First-principles data

- monoclinic Sc$_8$Ru$_2$Al (Cm), W$_{\mathrm{Sc}}$ defect (5-fold site), on 1 of 24 sublattice sites: r²SCAN+D3(BJ) substitution energy 1.96 eV
- Rh2Al5 (P63/mmc), Sn substituting for Al (next to 8 Al and 4 Rh), 1 in 20: r2SCAN meta-GGA substitution energy 1.49 eV
- monoclinic Pd$_6$CuAs (C2/m), Zn$_{\mathrm{Cu}}$ defect, on 1 of 4 sublattice sites: PET-OMat-S (machine-learned potential) substitution energy -0.69 eV
- hexagonal Ti$_4$N$_2$AsSb (P$\bar{6}$m2), Si$_{\mathrm{As}}$ defect, on 1 of 4 sublattice sites: LAK (remark: doubtful: it includes the strain energy of another functional's geometry) substitution energy 0.92 eV
- rhombohedral KNa$_2$SbCl$_6$ (R3), Pb$_{\mathrm{Na}}$ defect (site 1 of 2), on 1 of 8 sublattice sites: GGA-PBEsol substitution energy 3.30 eV
- 3R beta-CuCNS, Pt$_{\mathrm{Cu}}$ defect, on 1 of 8 sublattice sites: r²SCAN+rVV10 substitution energy 2.00 eV
- monoclinic Ga$_4$As$_3$Bi (C2), Al$_{\mathrm{Ga}}$ defect (next to 2 As and 2 Bi), on 1 of 24 sublattice sites: r2SCAN meta-GGA substitution energy -0.12 eV
- tetragonal TiAu$_2$ (I4/mmm), Y$_{\mathrm{Ti}}$ defect, on 1 of 9 sublattice sites: GGA-PBEsol substitution energy -0.64 eV